crystal & symmetry & method & result \\
\hline
NaNbS6 & Cc & HSE06 & calculated band-gap energy 2.47 eV \\
BBeTa & P$\bar{6}$m2, hexagonal & r²SCAN & ΔE$_f$ -0.73 eV/atom \\